With DFT-r2SCAN, we obtain for Na$_{4}$AuTl (space group Fmmm, #69) a nearest-neighbour spacing d(Au–Au) of 2.74 Å, a closest Na–Au contact distance of 3.01 Å, a nearest-neighbour spacing d(Tl–Tl) of 3.06 Å and a nearest-neighbour spacing d(Na–Na) of 3.19 Å.

With r2SCAN+rVV10, we obtain for α-Tl$_{2}$TeO$_{3}$ a closest Te–O contact distance of 1.88 Å and a closest Tl–O contact distance of 2.50 Å.